DFT results

When a (001) slab of NbGa (I41/amd) (19.7 Å thick film) is calculated with DFT (PBEsol), the average DOS within approximately ±0.2 eV of the Fermi level is 0.538 states/eV per atom. When a (10-10) slab of CaVGe3 (P63/mmc) (21.3 Å thick film) is calculated with GAM, the average DOS within approximately ±0.2 eV of the Fermi level is 0.401 states/eV per atom. We ran r2SCAN meta-GGA on Ir3RhAl4 (I4/mmm) and found that its average DOS within approximately ±0.2 eV of the Fermi level is 0.271 states/eV per atom. When the (10-10) surface of HfNb2C3 (P-3m1) (11.0 Å film) is calculated with HSE06 hybrid DFT, the average DOS within approximately ±0.2 eV of the Fermi level is 0.198 states/eV per atom. We ran optB88-vdW on CuGaAl (P4/nmm) and found that its average DOS within approximately ±0.2 eV of the Fermi level is 0.286 states/eV per atom. When a (110) slab of Rh2Sn (Pnma) (5.0 Å thick film) is calculated with r2SCAN meta-GGA, the average DOS within approximately ±0.2 eV of the Fermi level is 1.165 states/eV per atom. When a slab model of the (100) surface of PdZrAs2 (approximately 8 Å thick, indexed in the unit cell of the ordered structure) is calculated with r2SCAN meta-GGA, the average DOS within approximately ±0.2 eV of the Fermi level is 0.564 states/eV per atom. We ran DFT-LDA on a (100) slab of Pt5Cu4 (I4/mmm) (12.1 Å thick film) and found that its average DOS within approximately ±0.2 eV of the Fermi level is 1.007 states/eV per atom. When a (100) slab of Ta3Mo (Pmma) (9.2 Å thick film) is calculated with DFT (PBEsol), the average DOS within approximately ±0.2 eV of the Fermi level is 1.053 states/eV per atom. When a (001) slab of TiGaAl (I41/amd) (6.0 Å thick film) is calculated with SG4, the average DOS within approximately ±0.2 eV of the Fermi level is 0.485 states/eV per atom. We ran TM on a (100) slab of BaAgCuSb2 (P4/nmm) (7.1 Å thick film) and found that its average DOS within approximately ±0.2 eV of the Fermi level is 0.467 states/eV per atom. When the (010) surface of Y6RuRh5 (Cmmm) (21.5 Å film) is calculated with r2SCAN meta-GGA, the average DOS within approximately ±0.2 eV of the Fermi level is 0.526 states/eV per atom. When a (100) slab of IrCo2Pt (P4/nmm) (7.4 Å thick film) is calculated with DFT (PBEsol), the average DOS within approximately ±0.2 eV of the Fermi level is 1.582 states/eV per atom, the degree of spin polarisation around EF is -20.79 % and the largest single-site spin moment (m_max) is 1.884 μB. When a slab model of the (100) surface of CaRuP (approximately 12 Å thick, indexed in the unit cell of the ordered structure) is calculated with HSE12, the average DOS within approximately ±0.2 eV of the Fermi level is 0.420 states/eV per atom. When a (110) slab of Zr2Ti3Ni2 (C2/m) (14.3 Å thick film) is calculated with r²SCAN+rVV10, the average DOS within approximately ±0.2 eV of the Fermi level is 1.085 states/eV per atom. When a (11-20) slab of RuIrNi2Al4 (R-3m) (10.4 Å thick film) is calculated with r²SCAN+rVV10 (remark: doubtful), the average DOS within approximately ±0.2 eV of the Fermi level is 0.435 states/eV per atom. When a (110) slab of CaYCu2Ga4 (Amm2) (5.3 Å thick film) is calculated with HSE06 hybrid DFT (remark: doubtful), the average DOS within approximately ±0.2 eV of the Fermi level is 0.445 states/eV per atom. We ran r2SCAN meta-GGA on the (11-20) surface of Ti3CrN4 (R-3m) (7.4 Å film) and found that its average DOS within approximately ±0.2 eV of the Fermi level is 0.318 states/eV per atom, its degree of spin polarisation around EF is 16.76 % and its largest single-site spin moment (m_max) is 3.198 μB. We ran MGGAC on a (100) slab of Ta3Al2 (P4/mbm) (13.8 Å thick film) and found that its average DOS within approximately ±0.2 eV of the Fermi level is 0.513 states/eV per atom. We ran DFT (PBEsol) on a (11-20) slab of BaSrPd2P2 (P-3m1) (4.1 Å thick film) and found that its average DOS within approximately ±0.2 eV of the Fermi level is 0.385 states/eV per atom. We ran DFT (PBEsol) on TiTaMo4 (Cmmm) and found that its average DOS within approximately ±0.2 eV of the Fermi level is 0.574 states/eV per atom. We ran DFT (PBEsol) on a slab model of the (001) surface of Co2Ni (parent-cubic {100} orientation, with a thickness of about 10 Å) and found that its average DOS within approximately ±0.2 eV of the Fermi level is 1.162 states/eV per atom and its largest single-site spin moment (m_max) is 1.910 μB. When a (110) slab of Y4ZnAl3 (P4/mmm) (7.5 Å thick film) is calculated with r2SCAN meta-GGA (remark: doubtful), the average DOS within approximately ±0.2 eV of the Fermi level is 0.877 states/eV per atom. When a (100) slab of BaNiAuP (P4/nmm) (5.8 Å thick film) is calculated with HISS, the average DOS within approximately ±0.2 eV of the Fermi level is 0.261 states/eV per atom.